First-principles data

Task: estimate the PBEsol result for Sc2Se3 [No. 11].
Answer: ΘD (elastic) 269.5 K